Simulation summary

We ran r²SCAN+rVV10 on Br3IZr2 in P2_1/m and found that its volume is 27.5 Å³ per atom.